First-principles data

* amorphous HfO2 on amorphous InGaZn4O7, Al on Zn's site with added H (charge +2; 3.6 Å into the amorphous InGaZn4O7 from the interface; nearest its centre are Al at 1.4 Å, H at 1.4 Å and O at 1.7 Å) in a stack: PBEsol on HSE06 geometries (remark: atoms' shifts narrowly missed their lab check; one small model of the interface) defect-induced initial-state Ga 2p core-level shift for one atom 3.6 Å from the defect center 0.40 eV, defect-induced initial-state O 1s core-level shift for one atom 3.7 Å from the defect center 0.42 eV, defect-induced initial-state Zn 2p core-level shift for one atom 3.9 Å from the defect center 0.45 eV, defect-induced initial-state O 1s core-level shift for one atom 4.2 Å from the defect center 0.60 eV, defect-induced initial-state Zn 2p core-level shift for one atom 4.3 Å from the defect center 0.31 eV
* coherent epitaxial film of Al0.25Ga0.75N on the (0001) surface of GaN, N vacancy (charge -1; 1.0 Å into the Al0.25Ga0.75N from the interface at the Ga face (0001) of GaN; nearest its centre are Ga at 1.8 Å, Ga at 1.8 Å and Ga at 1.8 Å) in a stack: PBEsol on HSE06 geometries (remark: atoms' shifts narrowly missed their lab check; one small model of the interface; the alloy is an ordered stand-in) defect-induced ΔEB(Ga 2p) (initial state, averaged over 4 atoms 1.8 Å from the defect center) -0.29 eV, defect-induced initial-state N 1s core-level shift for one atom 3.0 Å from the defect center -0.19 eV, defect-induced ΔEB(N 1s) (initial state, averaged over 4 atoms 3.1 Å from the defect center) -0.24 eV, defect-induced initial-state Al 2p core-level shift for one atom 3.2 Å from the defect center -0.35 eV, defect-induced ΔEB(N 1s) (initial state, averaged over 2 atoms 3.2 Å from the defect center) -0.46 eV, change in N 1s binding energy on introducing the defect (initial-state model, single atom, lower in value of 2 kinds of site 3.3 Å from the defect centre) -0.64 eV